DFT results

Compound, Space group, Case, Functional, Remark, Formation enthalpy [eV]
TiTa3Mo4, P4/mmm, "neutral Ta vacancy (site 1 of 3), 32-atom cell, from the pure elements", MACE-MPA-0 (machine-learned potential), -, 4.5
HfV3O8, Cm, "neutral V vacancy (site 2 of 3), 36-atom cell, from the pure elements", r2SCAN+D3(BJ), doubtful: it includes the strain energy of another functional's geometry, 5.0
Pb7S2Se5, "C2/m, No. 12", "neutral Se vacancy defect (VSe) (site 1 of 3), 42 atoms per supercell, pure elements as reference", r2SCAN, -, 2.5
TiMo3STe7, Pm, "neutral Mo-on-Te antisite (site 4 of 7), 24-atom cell, from the pure elements", rVV10, -, 3.7
CaPt2In7, "I4/mmm, No. 139", "neutral In vacancy defect (VIn) (12-fold site), 30 atoms per supercell, pure elements as reference", PBEsol, -, 1.3
Ca2AgGa3Al4, "P-4m2, No. 115", "neutral Ag antisite on the Ca site (AgCa), 30 atoms per supercell, pure elements as reference", r2SCAN+SOC, doubtful: it includes the strain energy of another functional's geometry, 2.6
Hf3GaC, "Cmcm, No. 63", "neutral C vacancy defect (VC), 30 atoms per supercell, pure elements as reference", r2SCAN, -, 3.1
Pt9Zn2Sn, "P4/mmm, No. 123", "neutral Zn vacancy defect (VZn), 24 atoms per supercell, pure elements as reference", HSE06, doubtful: it includes the strain energy of another functional's geometry, 2.7
In3Ga3As2Sb4, "Cm, No. 8", "neutral As vacancy defect (VAs) (next to 3 Ga and 1 In), 36 atoms per supercell, pure elements as reference", HSE06, doubtful: it includes the strain energy of another functional's geometry, 3.0
In5Al, "Cmmm, No. 65", "neutral In vacancy defect (VIn) (site 1 of 3), 36-atom simulation cell, Al-rich chemical potentials", r2SCAN, "doubtful: the cells may differ in a second way, such as a distortion that only some of them made, so their differences needn't come from the stated change", -0.2
Cd5SSe4, I-4, "neutral Cd vacancy (next to 1 S and 3 Se), 30-atom cell, from the pure elements", PBEsol, doubtful, 3.5
Ge3Si, "R3m, No. 160", "neutral Ge vacancy defect (VGe) (site 4 of 6), 72-atom simulation cell, Ge-rich chemical potentials", PBEsol, doubtful, 2.0
W2V2S7Se, "P3m1, No. 156", "neutral vanadium vacancy defect (Va_V) (next to 6 S), 36 atoms per supercell, pure elements as reference", r2SCAN+D3(BJ), -, 5.8
Ge7SSe2Te4, Cm, "neutral Ge vacancy (site 4 of 7), 42-atom cell, from the pure elements", HSE06, doubtful: it includes the strain energy of another functional's geometry, 0.3
Au14AgAl, "P4/mmm, No. 123", "neutral Al antisite on the Au site (AlAu) (site 3 of 5), 32 atoms per supercell, pure elements as reference", MS2, doubtful: it includes the strain energy of another functional's geometry, -0.9
La3RhIn3Sn2, "P31m, No. 157", "neutral Sn vacancy defect (VSn), 27 atoms per supercell, pure elements as reference", r2SCAN, -, 1.8
alpha-CaB2H8, Fddd, "neutral Ca interstitial, 44-atom cell, from the pure elements", HSE06, doubtful: it includes the strain energy of another functional's geometry, 2.1
Hf3Au2CuAl3, "P31m, No. 157", "neutral Al vacancy defect (VAl), 27 atoms per supercell, pure elements as reference", HSE06, doubtful: it includes the strain energy of another functional's geometry, 2.5
Zr2PdNi3Al2, "P3m1, No. 156", "neutral Zr vacancy defect (VZr) (next to 6 Al, 7 Ni and 1 Pd), 32 atoms per supercell, pure elements as reference", HSE06, doubtful: it includes the strain energy of another functional's geometry, 4.7
MgCd4S3Se2, P1, "neutral Mg-on-Cd antisite (next to 3 S and 1 Se), 30-atom cell, from the pure elements", HSE06, doubtful: it includes the strain energy of another functional's geometry, -1.5
TiNi4Au, "F-43m, No. 216", "neutral Au vacancy defect (VAu), 24 atoms per supercell, pure elements as reference", PBEsol, -, 2.7
Mn2FeInN, "P4/mmm, No. 123", "neutral Fe antisite on the In site (FeIn), 30 atoms per supercell, pure elements as reference", r2SCAN, -, -0.4
CsIrS2, "P6_3/mmc, No. 194", "neutral interstitial Cu atom (Cu_i), 32 atoms per supercell, pure elements as reference", HSE06, doubtful: it includes the strain energy of another functional's geometry, 3.2
NiAgCu2, "I4/mmm, No. 139", "neutral Cu antisite on the Ag site (CuAg), 32 atoms per supercell, pure elements as reference", PBEsol, -, -0.3